DFT results

[HSE06] t-zirconium dioxide, Feᵢ, Δμi = 0 for all elements, relative to the elemental phases (remark: a lower state may be missing; a hybrid suits this metal reservoir poorly; not checked against measurements): charge-state -2 formation energy (EF at the VB maximum) = 14.97 eV
[HSE06//r2SCAN+rVV10] NH₂/NH₃-terminated AlN(0001) (3:1, one ligand on every top Al) after HCl adsorption at 2.0 nm⁻², reaction HCl(g) → HCl(surface, split or whole), 1.00 nm^2 surface supercell (remark: not checked against measurements; a rebuilt layer, which a real surface needn't reach; the polar slab has an unscreened field): average reaction energy from zero to this coverage = -1.39 eV, mean energy of reaction for raising the coverage from 1.0 per nm² to this value = -1.43 eV
[HSE06] V_O with 2 added F near the a-HfO₂/a-In₂O₃ interface, 1.3 Å from interface 1 on the amorphous In₂O₃ side (remark: one site in one model; a nearby site is lower; a lower state of another sort isn't counted; a lower structure may be missing; not checked against measurements): F binding energy, positive when bound, referenced to 2 separate F_i 5.8 Å into a-In₂O₃, EF at the VBM of a-In₂O₃ = 1.21 eV, Eb (positive = bound) vs. 2 isolated interstitial F atoms 5.8 Å into a-In₂O₃, EF at midgap of a-In₂O₃ = 1.21 eV
[r2SCAN+rVV10 with HSE06 band edges] monoclinic arsenic selenide (space group P2₁/c, no. 14), Pt_As, 3-fold Se-coordinated 4e site, d_avg = 2.42 Å, growth conditions minimizing the formation energy, μ_Pt = -1.24 eV and μ_As = -0.28 eV with the elemental references set to zero (remark: not converged with the cell's size; not checked against measurements): charge-state +2 formation energy (EF at the VB maximum) = 1.60 eV
[rev-vdW-DF2] elementary step cyclo[C(CH₃)CH₂CH₂CH₂CH₂]* → cyclo[C(CH₃)CH₂CH₂CH₂CH]* + H* on Si-terminated HfSi (210), axes b < c < a: stretched C-H bond length in the TS geometry (bond breaking) = 1.57 angstrom, abs(ν_imag) at the TS, rigid slab = 819 1/cm, q_Bader(ads) at the TS = -0.54 e, zero-point energy contribution to the forward activation barrier = -0.14 eV
[LC-ωPBE-D3(BJ)/SMD//B3LYP-D4] aqueous-phase reaction SiF₃-Si(GeH₃)₃ + H2O (Si–Si cleavage, SiGe cluster model), model with 3 extra explicit waters, reacting associatively in pure water (remark: this method missed its lab check): free energy of the pre-reaction complex with respect to the isolated reactants at 25 °C = 27.8 kJ/mol, relative Gibbs energy of TS1 (Si-O bond forming and H transfer, 25 °C, separated reactants taken as zero) = 56.4 kJ/mol, ΔG for forming the first intermediate, an adduct, from the separate reactants at 25 °C = 14.7 kJ/mol, ΔG(separated reactants → TS2) for Si–Si bond cleavage at 25 °C = 95.8 kJ/mol, Gibbs free energy of the second intermediate (bond cleaved, new group on the central atom) relative to the separated reactants at 25 °C = 93.6 kJ/mol, Gibbs energy ΔG of the post-reactive complex relative to the reactants at infinite separation (25 °C) = -73.5 kJ/mol
[RPBE at r2SCAN's lattice] 4H-SiC (space group P63mc), Si on C's site next to Ti on Si's site, 4H polytype, charge 0, C3v symmetry: mean separation of the defect's silicon atom from 3 neighbouring silicon atoms = 2.182 angstrom
[finite-field PBEsol] hydroxylated α-Al₂O₃(0001) surface with 15.3 bridging OH groups per nm², those unreacted O-H bonds that were held in place (14 per cell) around the step O-SiMe3* + TiCl4 → O-TiCl3* + SiMe3Cl (earlier: SiMe3(NMe2) binds at O-H and loses NMe2 as HNMe2), supercell cross-section 1.4 nm² (remark: not checked against measurements; the product may have lower forms; each bond is taken as a local mode): summed IR stretch intensity (after the step, E ⊥ surface) = 100 km/mol
[r2SCAN+rVV10] HfCp(NMe2)3 adsorbed on bare hexagonal La2O3(0001), molecularly adsorbed at 0.83 per nm²: deformation energy of the substrate = 0.62 eV, energy cost of distorting the adsorbate from its free geometry to its adsorbed geometry = 1.85 eV, interaction energy between the deformed adsorbate and the deformed surface = -4.66 eV, nonlocal dispersion component of E_ads = -1.07 eV
[r²SCAN] amorphous phase of In-Ga-Zn-O with 2:1:2 cation stoichiometry, O atom (bonded to 2 In, 1 Ga and 1 Zn; 3.20 Å from the defect) at an O vacancy holding one H (charge -1; as H on metal; the missing O was bonded to 3 In and 1 Zn; nearest metals In at 1.8 Å, In at 2.2 Å, Zn at 2.2 Å, In at 2.3 Å and Zn at 3.7 Å) (remark: not checked against measurements; a learned potential made the glass; it may ionize in a larger cell; metals trap two of the electrons, and in HSE06 such forms are almost never as stable as charge +1; without the cell's charged background, about 0.2 eV higher per unit of positive charge; with the core hole its sign may differ): initial-state oxygen 1s core-electron binding energy minus its mean value in the film without defects = -0.27 eV, initial-state O 1s core-level shift (CLS) from the same atom's binding energy in the pristine structure = 0.20 eV
[r2SCAN+rVV10] α-cristobalite SiO₂(101) slab bearing 4.9 single silanols (≡Si-OH) per square nanometer of surface, band of the bend of OH bonded to Al (the higher in wavenumber of 2 such; one mode per cell) at the reacting site before the step Al-O-H* + Hf(NMe2)4 → Al-O-Hf(NMe2)3* + HNMe2 (earlier: AlMe3 monomer binds at O-H and loses Me as CH4, then H2O replaces the grafted group's Me with OH, releasing CH4 (twice)), supercell cross-section 1.6 nm² (remark: not checked against measurements; less sure, as it couples to atoms that were held): infrared intensity I⊥ (per cell, field perpendicular to the surface plane) = 0.1 km/mol
[LAK on r2SCAN geometries] amorphous In-Ga-Zn oxide (In:Ga:Zn = 2:1:1), Ga atom (bonded to 4 O; to 5 O without the defect; 2.17 Å from the defect) at an O vacancy (charge +2; the missing O was bonded to 1 In, 2 Ga and 1 Zn; nearest metals In at 1.9 Å, Ga at 2.2 Å, Zn at 2.2 Å, Ga at 2.3 Å and Zn at 2.9 Å) (remark: such values missed their lab check; a learned potential made the glass): C_Q (e²qQ/h) of ⁷¹Ga = -10.1 MHz
[r2SCAN molecular dynamics] Mo(110)-(2×1)-O, 0.5 ML O in threefold hollow sites, one impact of a neutral 50 eV Ar atom, incident at 30° from the normal, on a line that passes 0.18 Å from Mo at the top and 1.82 Å from O 1.1 Å above the top, slab at 0 K, depths below the host's highest atom, negative above it (remark: one trajectory, not a mean): substrate kinetic energy Ek at 24.7 fs = 8.48 eV, substrate kinetic energy Ek at 35.4 fs = 32.21 eV, substrate kinetic energy Ek at 45.3 fs = 21.90 eV, substrate kinetic energy Ek at 54 fs = 21.90 eV, substrate kinetic energy Ek at 62.6 fs = 23.03 eV, substrate kinetic energy Ek at 71.2 fs = 19.83 eV
[rev-vdW-DF2] Co_2 on clean Si(100)-p(2×2) with buckled dimers, lowest-energy structure found, unreacted with the surface (remark: the same calculation in r2SCAN+rVV10 missed its lab check; an atom lies within the surface; the lowest form lies wholly beneath the top layer; rests on an intact structure that is metastable against reacting with the surface; the flat form isn't level): E/atom above the bulk metal = 0.91 eV, E_bind per atom, free-atom reference (positive = stable) = 4.26 eV
[r2SCAN+rVV10//rev-vdW-DF2] CHCCHCCHO(a) → CHCCHCCO(a) + H(a) on the Rh(100) facet (remark: the same calculation in rev-vdW-DF2 missed its lab check): activation barrier relative to the adsorbed reactant = 1.02 eV
[r²SCAN] lithium niobate (space group R3c, no. 161), LiNbO₃ structure, (112̄0) biaxial tension, equal in-plane strains, zero out-of-plane normal stress (remark: past the first instability in r2SCAN): mean in-plane Cauchy stress at a biaxial strain of 16% = 11.0 GPa
[r2SCAN+rVV10] Sc-substituted Pbca ZrO₂ (antipolar orthorhombic), Sc/(all cations) = 12.5%, compensating O vacancy site fraction = 3.12%, polar-phase (001) in-plane lattice, ε∥ = +2%, this phase in its lowest-energy epitaxial orientation, single quasirandom Zr₂₈Sc₄O₆₂ supercell: mean Bader charge on Sc atoms = 2.13 e, mean Bader charge on Zr atoms = 2.68 e, mean Bader charge on O atoms = -1.35 e
[r²SCAN] amorphous GaZnO_x (Ga/Zn = 1/1), O atom (bonded to 2 Ga and 2 Zn; to 2 Ga and 1 Zn without the defect; 3.21 Å from the defect) at interstitial H (charge -1; as a hydroxyl; nearest metals Ga at 2.5 Å, Zn at 2.6 Å, Zn at 2.7 Å, Ga at 2.7 Å and Ga at 3.6 Å) (remark: not checked against measurements; a learned potential made the glass; metals trap two of the electrons; includes a lasting rearrangement of the glass; without the cell's charged background, about 0.2 eV higher per unit of positive charge; with the core hole its sign may differ): initial-state oxygen 1s core-electron binding energy minus its mean value in the film without defects = -0.17 eV, initial-state O 1s core-level shift (CLS) from the same atom's binding energy in the pristine structure = -0.38 eV
[LAK on r2SCAN geometries] amorphous In₂O₃, In atom (bonded to 6 O; 3.00 Å from the defect) at interstitial H (charge -1; as a hydroxyl; nearest metals In at 2.5 Å, In at 2.6 Å, In at 2.7 Å, In at 2.9 Å and In at 3.0 Å) (remark: such values missed their lab check, which had only other elements; a learned potential made the glass; it may ionize in a larger cell; metals trap two of the electrons, and in HSE06 such forms are almost never as stable as charge +1): ¹¹⁵In NMR quadrupolar coupling parameter C_Q = 192 MHz
[RPBE on r2SCAN geometries] platinum dialuminide (space group Fm3̄m, no. 225), vanadium on the Al site (remark: not checked against measurements): dissolution energy of V with elemental bulk V and Al as reference states = 1.44 eV
[r2SCAN ΔSCF] orthorhombic Hf₀.₅Zr₀.₅O₂ capacitor with TiN(111) electrodes and an excess of 5.6 oxygen atoms per nm², added O atom (bonded to 6 Ti at 2.22 to 2.25 Å; 3.5 Å into the electrode from the electrode's outer plane that the polarization points towards) at O on N's site (3.5 Å into the electrode from the electrode's outer plane that the polarization points towards) in a stack (remark: atoms' shifts narrowly missed their lab check; one small model of the interface; the oxide has a head-to-head domain wall; the shift's zero is unsure by a few tenths of an eV; includes this model's interface dipole): O 1s XPS shift relative to the mean line of pristine orthorhombic-phase Hf₀.₅Zr₀.₅O₂, 3 to 5.5 Å from the metal = -0.52 eV
[LC-ωPBE-D3(BJ)/SMD//B3LYP-D4] rupture of the In-N linkage in the In(OH)F(H₂O)-NHIn(OH)₂(H₂O) cluster (a model of InN) by H₂O₂ with its O-O bond intact, in water, 3 extra explicit H2O, [etchant] = 1 M, incoming ligand coordinates to the metal first (remark: this method missed its lab check; includes the metal's uptake of water; the metal may hold too few waters; forms with a further bridge, which can be much lower, were left out): free energy of the pre-reaction complex with respect to the isolated reactants at 25 °C = -27.8 kJ/mol, Gibbs free energy change at 25 °C from the separated reactants to transition state 1 (In-O bond-forming step) = -15.0 kJ/mol, relative free energy of the pre-cleavage intermediate carrying a new non-aqua ligand on the metal (25 °C, sum of isolated reactants set to zero) = -30.3 kJ/mol, free-energy change from the separated reactants to the second transition state (In–N bond scission accompanied by hydrogen transfer) at 25 °C = 38.1 kJ/mol, Gibbs energy ΔG of the post-reactive complex relative to the reactants at infinite separation (25 °C) = -20.4 kJ/mol
[HSE06] interstitial H in amorphous In-Sn-Zn oxide (In:Sn:Zn = 1:1:1), mean over sites (remark: a learned potential made the glass; not checked against measurements; in r2SCAN it would probably ionise first at some sites; a larger cell would probably lower r2SCAN's barrier at some sites): Ea,min of a single metal-to-metal H hop, q = -1 = 1.00 eV
[r²SCAN] V_O–S complex near the a-HfO₂/a-InGa₃Zn₂O₈ interface, 0.7 Å from interface 1 on the amorphous InGa₃Zn₂O₈ side (remark: one site in one model; a nearby site is lower; a lower state of another sort isn't counted; a lower structure may be missing; includes a wider rearrangement of the stack; an unsure charge correction; not checked against measurements): reaction energy of passivation against elemental orthorhombic S₈ (negative if exothermic), EF at gap center of a-InGa₃Zn₂O₈ = -3.12 eV, passivation energy by reaction with H₂S and release of H₂, negative if exothermic, Fermi level at midgap of amorphous InGa₃Zn₂O₈ = -2.84 eV
[r2SCAN ΔSCF on r2SCAN+rVV10 geometries] (111)-oriented CoSi₂ with a bare surface ending in the atomic planes Si, Co, Si, N atom (bonded to 2 C and Si, and to Si of the surface) of intact adsorbed SiH3(NMe2), areal coverage of 0.91 per square nanometer (remark: not checked against measurements; at best metastable, as a reacted form is lower): core-level N 1s binding-energy shift (relative to N bonded to 2 C and Si in gaseous SiH3(NMe2), after adding the adsorbate-free surface's work function) = 0.83 eV, initial-state part of the N 1s shift (relative to N bonded to 2 C and Si in gaseous SiH3(NMe2), after adding the adsorbate-free surface's work function) = 3.54 eV, final-state (screening) part of the N 1s shift (relative to N bonded to 2 C and Si in gaseous SiH3(NMe2), after adding the adsorbate-free surface's work function) = -2.71 eV
[RPBE//rev-vdW-DF2] SiF₃ on Si-terminated tetragonal WSi₂(112) with 14.5 preadsorbed Si atoms/nm², cell cross-section 1.24 nm^2 (remark: the same calculation in rev-vdW-DF2 missed its lab check on clean surfaces; an adsorbed state may be short-lived; the search may have missed a lower arrangement of the layer): ΔE_form with HF, SiH₄ and H₂ gases as the energy reference = -3.85 eV, change in E_ads with respect to the pristine surface (positive = less strongly bound) = 0.13 eV
[PBE0-D3(BJ) on r2SCAN+rVV10 geometries] a-Al₃O₃N, reaction Al-O + H2 → Al-H + H-O of one molecule with one Al-O bond, at one 1.78 Å bond picked for a low product, with the attacked Al bonded to 4 O and 1 N, and the leaving O to 3 Al at angles of 131° and 134° to the bond (remark: the same calculation in r2SCAN+rVV10 missed its lab check on reaction energies; a learned potential made the glass; other bonds change too; the search is unsure in glasses with a metal; the attacked bond doesn't fully break): reaction energy relative to the gas-phase molecule and the pristine glass (negative = exothermic) = 0.08 eV
[r2SCAN on HSE06 geometries] monoclinic hafnia (space group P2₁/c, no. 14), W_Hf–Al_Hf center, charge -1, spin 1, about C1 symmetry, nucleus: O with 2 Hf at 2.04 to 2.11 Å and 1 W at 2.08 Å, 2.08 Å from the atom with the most spin (remark: in a test radical the isotropic part was over 25% off the all-electron value): ¹⁷O hyperfine coupling (Axx + Ayy + Azz)/3 = -2.65 MHz, uniaxial hyperfine constant b of the oxygen-17 nucleus (A∥ = a + 2b) = -2.86 MHz
[r2SCAN-D4/SMD//B3LYP-D4] Si–F bond cleavage in Si(OH)₃-F via acid hydrolysis with H₃O⁺ in water, 1 extra explicit H2O, 1 M etchant, associative mechanism (remark: this method missed its lab check; with so few waters the barrier may be far off): largest free energy barrier at 25 °C measured from the reactants or any preceding minimum = 113.4 kJ/mol, log10 of the Eyring rate constant per bond (s⁻¹) at 25 °C and 1 M etchant = -7.1
[r2SCAN+rVV10 + harmonic transition-state theory] O vacancy near the interface of amorphous SiO₂ on single-layer MoS₂, 3.2 Å into the amorphous SiO2 from interface 1, total charge +1, reaction: Si-H-Si → Si-Si + H on a nearby anion (remark: one path at one site in one model; only H's modes are counted; no tunnelling; not checked against measurements): kf,H/kf,D at 125 °C = 1.7, kf,H/kf,D at 400 °C = 1.5
[PBEsol] a single Ru adatom at a B step (with a triangular microfacet) of Pd(111) (remark: the same calculation in r2SCAN+rVV10 missed its lab check on metal adatoms; the program warned about an electronic state; one such structure, met by chance): adsorption energy vs. the gas-phase atom in the incorporated or restructured geometry = -6.396 eV
[RPBE//rev-vdW-DF2] adsorbed H₂O on the ruthenium (0001) surface already bearing 1.9 methylcyclopentadienyl groups per square nanometer, cell cross-section 1.59 nm^2 (remark: the same calculation in rev-vdW-DF2 missed its lab check on clean surfaces; the clean surface's cell may differ in width): change in E_ads with respect to the pristine surface (positive = less strongly bound) = 0.13 eV